First-principles data

According to PBEsol, Ba$_3$Hf$_2$ZrP$_6$ [C2/m] has a density of states within about 0.4 eV of the Fermi level of 0.228 states/eV per atom, a shear modulus (Hill average) of 45.19 GPa, a Young's modulus (Hill average) of 113.5 GPa, a highest zone-centre vibration of the computed cell of 315.4 cm⁻¹, an energy of mixing from BaZrP2 and BaHfP2 in the R-3m structure of 0.347 meV/atom and a Poisson's ratio (Hill average) of 0.256.
According to r2SCAN, Cr8Ru5 [R-3m] has a density of states within about 0.4 eV of the Fermi level of 0.959 states/eV per atom.
According to LDA, a $\mathrm{Pb_{Au}}$ center in L12 Au$_3$Cu (on 1 of 24 sublattice sites) has a density of states within about 0.4 eV of the Fermi level of 0.319 states/eV per atom.
At the PBEsol level, Co substituting for Sn in fluorite-type PtSn2 [Fm-3m] (1 in 16) shows a density of states within about 0.4 eV of the Fermi level of 0.464 states/eV per atom, a spin polarisation near the Fermi level of -24.05 %, a net spin moment of the cell of 1.997 μB and a largest spin moment on one atom of 1.822 μB.